| Crystal | Space group | System | Method | Computed max. energy gap near EF [eV] | Computed highest occupied to lowest unoccupied eigenvalue gap [eV] |
|---|---|---|---|---|---|
| monoclinic W₂Mo₂S₇Se | Pm | W_Mo⁰ center (next to 6 S), periodic cell with 24 atoms | HSE06@PBE | 1.309 | 1.309 |